Computed values

| compound | symmetry | method | density of states within about 0.4 eV of the Fermi energy [states/eV per atom] | degree of spin polarisation around E_F [%] | maximum atom-resolved spin moment [Bohr magnetons] |
|---|---|---|---|---|---|
| Co6 Ir1 Ni2 Pt1 | Pm | DFT (LDA) | 1.326 | -47.57 | 1.737 |